First-principles data

polar orthorhombic (Pca21) Hf0.5Zr0.5O2 with Ca on 3.12% of the cation sites and compensating vacancies on 1.56% of the O sites, Zr16Hf15CaO63 SQS supercell, one configuration, matched to the polar phase's (001) plane at -2% biaxial strain, own lowest-energy orientation by HSE06 on r2SCAN+rVV10 geometries (remark: not checked against measurements) => ΔE_HOMO relative to the polar Pca2_1 film, aligned at the anions -0.05 eV, lowest unoccupied level relative to that of the polar Pca21 film, aligned at the anions -0.06 eV
amorphous In-Ga-Zn-O (In:Ga:Zn = 5:1:3), nearest metal to an H on metal at an O vacancy holding one H (charge +1) by LAK ΔSCF on r2SCAN geometries (remark: not checked against measurements; a learned potential made the glass; without the cell's charged background, about 0.2 eV higher per unit of positive charge) => mean Ga 2p core-level binding-energy shift over 4 Ga sites (relative to the Ga mean in the defect-free film) 0.45 eV, ΔEB(Ga 2p) relative to the Ga average in the defect-free film (minimum of 4 Ga sites) 0.21 eV, highest gallium 2p binding-energy shift among the 4 sites occupied by gallium, with that element's mean in the defect-free film taken as zero 0.72 eV
gas-phase electron-impact dissociative ionization e + GeOF → GeO⁺ + F + 2e by B2GP-PLYP-D3(BJ)//ωB97X-D3(BJ) (remark: not checked against measurements) => thermochemical onset at 0 K 13.29 eV
gaseous MoH(CH2CHCH2)CpCl(CO) by ωB97X-D3(BJ) (remark: a species has a lower, rearranged form) => electric dipole magnitude 5.84 D
amorphous In-Ga-Zn-O (In:Ga:Zn = 3:1:2), In atom (bonded to 6 O at 2.08 to 2.29 Å), defect-free, melt-quenched sample 4 by LAK on r2SCAN geometries (remark: such values missed their lab check, which had only other elements; a learned potential made the glass) => ¹¹⁵In quadrupolar coupling constant C_Q 189 MHz
isolated Mg⁰–Ru⁰ atom pair, lowest-energy electronic solution found, vs. two non-interacting atoms by scalar-relativistic r2SCAN (remark: not checked against measurements) => interaction energy at a separation of 0.5 Å 1026.5 eV, interaction energy at a separation of 0.6 Å 574.5 eV, interaction energy at a separation of 0.7 Å 346.9 eV, interaction energy at a separation of 0.8 Å 220.6 eV, interaction energy at a separation of 0.9 Å 141.9 eV, interaction energy at a separation of 1 Å 90.94 eV
gas-phase dissociative electron attachment e⁻ + V(O)Me → VO⁻ + CH3 by r2SCAN-D4//ωB97X-D3(BJ) (remark: not checked against measurements) => thermochemical onset at 0 K 1.34 eV
OH-terminated amorphous SiO2 (4.1 OH nm⁻²), HfI4 adsorbed on a full inhibitor layer of acetic acid (bound by AcOH + OH* → C2H3O2* + H2O; 3.4 per nm²), less one molecule per cell,, 1.45 nm² slab cell, gas phase at 10 Pa by transition-state theory on optB88-vdW//r2SCAN+rVV10 (remark: not checked against measurements; one patch of a glass that a learned potential made; the slab has a lower form; with estimated vibrations) => log10(equilibrium coverage) of the molecularly adsorbed species at 250 °C, as a fraction of sites and with reactions neglected -0.8
bare Ru(0001), reaction Ru(chd)(CO)3 → C9H7O3Ru* + H* (by C-H scission; Ru(chd)(CO)3 = tricarbonyl(1,3-cyclohexadiene)ruthenium) at a full inhibitor layer of butanethiol (bound by BuSH → C4H9S* + ½ H2; 5.7 per nm²), less one molecule per cell,, 1.57 nm² cell by rev-vdW-DF2//r2SCAN+rVV10 (remark: not checked against measurements; a product has no bond to the surface, and might desorb) => ΔE_rxn (separated reactants → adsorbed products) 0.75 eV
the reaction SiClOH* → SiOH* + Cl* on Mo/Si-terminated tetragonal MoSi2(110) by optB88-vdW//rev-vdW-DF2 (remark: not checked against measurements) => energy of reaction with all species adsorbed separately -0.21 eV
Σ3 (111)[1-10] symmetric tilt grain boundary in rock-salt TiN by RPBE (remark: not checked against measurements) => γGB 0.389 J m-2
amorphous indium zinc oxide with an atomic In:Zn ratio of 1:5, Zn atom (with a share of the trapped electrons; neighbours O at 2.01, 2.02 and 2.11 Å; nearest metal Zn at 2.54 Å; 2.5 Å from the defect) at an O vacancy holding one H (charge -1; as H on metal; the missing O was bonded to 1 In and 3 Zn; nearest metals Zn at 1.8 Å, Zn at 2.2 Å, In at 2.3 Å, Zn at 2.5 Å and Zn at 3.1 Å) by r2SCAN (remark: a learned potential made the glass; it may ionize in a larger cell; metals trap two of the electrons, and in HSE06 such forms are almost never as stable as charge +1) => ns(defect) − ns(no defect) within the same atom's sphere 0.09
gas-phase dissociative electron attachment e⁻ + Ta(SiMe3)F4 → Ta(SiMe3)F3⁻ + F by PBE0-D3(BJ)//ωB97X-D3(BJ) (remark: not checked against measurements) => thermochemical onset at 0 K 4.97 eV
2×1-reconstructed clean Ge(001), reaction BH3(g) → BH2* + H* (dissociative adsorption; BH2 goes to the Ge atom and H to the Ga atom) at the two atoms of one dimer (bare Ge and bare Ga), periodic surface cell, 2.56 nm² by HSE06-D3(BJ)//r2SCAN+rVV10 (remark: not checked against measurements) => E_ads before reaction (negative = bound) -1.49 eV, reaction energy with the separated reactants as the zero of energy, to the product -0.88 eV, E(product, best site found) − E(separated reactants) -1.46 eV
β-Si3N4 in P63/m, interstitial Ag, net spin 1 μB at charge 0 and 0 μB at charge -1 by DD-r2SCAN => mass-weighted structural difference ΔQ = (Σ mi ΔR_i²)^½ between charge states 0 and -1 2.13 amu^½ Å, maximum atomic displacement between charge states 0 and -1 0.26 Å
AlCo in Pm-3m, No. 221, freestanding nanowire (growth direction [100], diameter 0.78 nm), 12 atoms per unit cell, composition Al6Co6, T = 300 K, transport along the wire axis by r2SCAN on rescaled PBEsol geometries (remark: not checked against measurements) => ballistic conductance at E − EF = -0.2 eV 7.93 G₀, ballistic conductance at E − EF = -0.1 eV 7.14 G₀, ballistic conductance at E − EF = +0.1 eV 5.23 G₀, ballistic conductance at E − EF = +0.2 eV 4.97 G₀
surface reaction COH_ads → CO_ads + H_ads on IrAl(110), Al/Ir termination by optB88-vdW//rev-vdW-DF2 (remark: not checked against measurements) => energy of reaction with all species adsorbed separately -1.57 eV
isolated Cr⁰–Cu⁰ atom pair, lowest state identified, atoms colliding head-on, vs. initial relative kinetic energy by scalar-relativistic Hartree-Fock (remark: not checked against measurements) => distance of closest approach r0 at E = 1000 eV 0.520 Å, distance of closest approach r0 at E = 3000 eV 0.3649 Å
C dangling bond (backed by three Si, a C adatom on the hollow site) near the interface of SiO2 on the polar faces of 4H-SiC (model 4), d = 0.4 Å into a-SiO2 from interface 1, 4H-SiC(0001) Si face / a-SiO2 by TASK (remark: one site in one model; the same calculation in HSE06 missed its lab check) => 0/-1 trap level above the valence band edge of 4H-SiC 1.71 eV
gaseous RuOBr4⁻, anion of: tetrabromooxoruthenium by ωB97M-V//ωB97X-D3(BJ) => spin multiplicity of the lowest electronic state 2
amorphous InGaZnO4 generated with a cooling rate of 270 K/ps, In atom (bonded to 6 O at 2.10 to 2.27 Å), defect-free, melt-quenched sample 2 by r2SCAN (remark: such values missed their lab check, which had only other elements; a learned potential made the glass) => ¹¹⁵In quadrupolar coupling constant C_Q -192 MHz, EFG asymmetry parameter η 0.09
CH3O adsorbed at the Ni-terminated (100) face of δ-Ni2Si, with axes b < a < c by rev-vdW-DF2 => shortest O–Si bond length between adsorbate and surface 1.74 Å, shortest O–Ni bond length between adsorbate and surface 2.03 Å, intra-adsorbate C–H bond length 1.10 Å, intra-adsorbate C–O bond length 1.44 Å
surface reaction CH3CH2NHCH3_ads → CH3CHNHCH3_ads + H_ads on NiSi(111), Ni/Si termination by optB88-vdW//rev-vdW-DF2 (remark: the same calculation in rev-vdW-DF2 missed its lab check; a much lower path may exist; no saddle was found on the path) => peak energy of the proposed reaction pathway with respect to the adsorbed reactant 1.25 eV, apparent barrier along the proposed path, referenced to the gas-phase reactant -0.35 eV
α-Al2O3 in R-3c, P on Al's site, charge +2, no free-carrier scattering, 1e20 defects/cm³, 300 K, relaxation-time approximation by PBEsol (partly with r2SCAN force constants) + T-matrix and Boltzmann transport (remark: the same calculation in r2SCAN missed its lab check on dopants that give free carriers; the defect's scattering is probably a little low) => 50% accumulation frequency of the lattice thermal conductivity 4.4 THz, phonon mean free path at 50% cumulative thermal conductivity 57 nm